Simulation summary

Formula & System & Method & Remark & Result \\
\hline
β-Si3N4(0001) with 6.0 NH2 and 6.0 NH per nm² & etch step (*N)2(*NH)SiCl + HF(g) → (*N)(*NH)SiClF + *NH (HF breaking the Si-N back bond (to *N)), 1.50 nm² cell & HSE06-D3(BJ)//r2SCAN+rVV10 with a ωB97M-V cluster correction & r2SCAN+rVV10 missed its lab check on barriers; a higher saddle may lie on the way; the saddle covers only a later part of the step & activation energy from the adsorbed state 1.73 eV; transition-state energy relative to the separated reactants 0.95 eV \\
Si–O bond rupture in Si(OH)$_{3}$-OH on reaction with H$_{3}$PO$_{4}$ in aqueous medium & 4 additional explicit water molecules, 1 M etchant, associative mechanism & ωB97M-V/SMD//B3LYP-D4 & this method missed its lab check & electronic energy of the reactant complex relative to the isolated reactants -51.5 kJ mol⁻¹; electronic energy of TS1 (Si–O bond formation) relative to the isolated reactants -2.9 kJ mol⁻¹; relative electronic energy of the first intermediate (adduct, separated reactants = 0) -10.4 kJ mol⁻¹; second-step (H transfer) transition-state electronic energy relative to the reactants at infinite separation 5.3 kJ mol⁻¹; E$_{el}$(INT2, adduct) − E$_{el}$(separated reactants) -19.9 kJ mol⁻¹; ΔE(IM3, adduct) relative to separated reactants -21.5 kJ mol⁻¹ \\
GaN(0001), with NH2 on three in four of the top Ga atoms and NH3 on the rest, after replacing 2.9 NH2 per nm² by Cl & 1.05 nm² cell & rev-vdW-DF2//r2SCAN+rVV10 & the polar slab has an unscreened field & vacuum-level shift ΔE$_{vac}$ from the unmodified surface, with the slab-interior potential as reference 0.68 eV \\
SiH(NMe2)3 adsorbed on hydroxylated monoclinic HfO2(001), with 7.6 bridging OH per nm² & molecular adsorption, coverage 0.95 nm⁻² & ωB97M-V//r2SCAN+rVV10 & not checked against measurements & ΔE$_{ads}$ (negative means binding) -1.16 eV \\
vacancy-compensated Zn-doped Pca2₁ Hf$_{0.5}$Zr$_{0.5}$O$_{2}$, Zn on 3.12% of cation sites and vacancies on 1.56% of O sites & ε$_{xx}$ = ε$_{yy}$ = 0% referred to the polar phase's (001) plane, this phase's own lowest-energy orientation, one SQS realization, Zr$_{16}$Hf$_{15}$ZnO$_{63}$ & GGA-PBEsol & not checked against measurements & relative energy (polar Pca2_1 film = 0) 0.0 meV per formula unit \\
clean Si-Co-Si trilayer-terminated CoSi$_{2}$(111) & surface Co atom (bonded to 7 Si, and to Sn of the adsorbate; 0.5 Å below the adsorbate-free surface's top heavy atom) beside reacted SnCl4 (split into Cl2Sn (on Co and Si) and 2 × Cl (on Co and Si)), adsorption density 0.91 nm⁻² & r2SCAN ΔSCF on r2SCAN+rVV10 geometries & its lab check passed, but had no case like this; other products may be lower & Co 2p3/2 binding energy shift relative to the substrate peak 0.26 eV; initial-state component of the Co 2p3/2 binding energy shift with respect to the substrate line 0.29 eV; final-state contribution to the Co 2p3/2 core-level shift relative to the substrate peak -0.03 eV \\
H-terminated diamond(100)-(2×1), one H per dimer atom, at an adsorbed HCl density of 1.0 per nm² & reaction HCl(g) → HCl(surface, split or whole), surface unit cell of 1.01 nm² & RPBE//r2SCAN+rVV10 & r2SCAN+rVV10 missed its lab check on metals; a rebuilt layer, which a real surface needn't reach & mean ΔE$_{rxn}$ from zero up to this coverage 1.80 eV \\
vacancy-compensated Tm-doped Pca2₁ Hf$_{0.5}$Zr$_{0.5}$O$_{2}$, Tm on 12.5% of cation sites and vacancies on 3.12% of O sites & unstressed, a single quasi-random Hf$_{14}$Zr$_{14}$Tm$_{4}$O$_{62}$ supercell, uniform P reversal in which polar and spacer layers trade places & r2SCAN+rVV10 & 4f levels left out & saddle-point volume per cation site 34.14 Å³; calculated electronic band gap (at the transition state) 4.14 eV \\
the reaction HCOOH* → HCOO* + H* on Rh(111) precovered with 2.5 Me-amd per nm² & 1.57 nm² cell, Me-amd: N,N'-dimethylacetamidinate & harmonic transition-state theory on r2SCAN+rVV10//rev-vdW-DF2 & the same calculation in rev-vdW-DF2 missed its lab check on clean surfaces' barriers; the slab's lower magnetic state isn't used & log10(k$_{f}$/s⁻¹) at 200 °C 10.1; log10(k$_{f}$/s⁻¹) at 300 °C 10.5; log10(k$_{f}$/s⁻¹) at 400 °C 10.7; log10 of the backward rate constant in site⁻¹ s⁻¹ at 300 °C and unit coverages 4.0 \\
atomic In on a single ZrS$_{2}$ sheet (1T polytype, isolated adatom) & - & rev-vdW-DF2 & the same calculation in r2SCAN+rVV10 missed its lab check on barriers & lowest hopping diffusion barrier 0.102 eV \\
HCOOH(ads) → CHOH(ads) + O(ads) on Ru(10$\bar{1}$5) at a C$_{2}$H$_{5}$ precoverage of 5.9 nm⁻² & 1.35 nm² surface supercell & rev-vdW-DF2 & this method missed its lab check on clean surfaces' barriers; the layer rearranges into a higher form than its reference, and a lower one may exist; the layer rearranges into a lower form than its reference; the layer has a lower arrangement that the search missed; the search may have missed a lower arrangement of the layer & E$_{a}$ of the reverse step, with the products adsorbed apart as the reference 1.62 eV \\
a-InGaZnO (In:Ga:Zn = 3:1:1) & In atom (bonded to 6 O; 3.50 Å from the defect) at an O vacancy with one H 2.2 Å away (charge -1; as H on metal; the missing O was bonded to 4 In; the metals nearest to the vacant site are In at 1.8 Å, In at 2.0 Å, In at 2.4 Å, In at 2.6 Å and In at 3.7 Å) & LAK on r2SCAN geometries & such values missed their lab check, which had only other elements; a learned potential made the glass; it may ionize in a larger cell; metals trap two of the electrons, and in HSE06 such forms are almost never as stable as charge +1 & ¹¹⁵In C_Q 303 MHz \\